Calculated properties

Nb2F5 (Im-3m), neutral F vacancy (site 2 of 2), 42-atom cell
functional: r2SCAN
mean outward shift of the defect site's first shell of neighbours: 0.040 Å
largest shift of a host atom: 0.130 Å

Fr₂NaInF₆ (No. 225)
functional: HSE06
volume: 18.8 Å³ per atom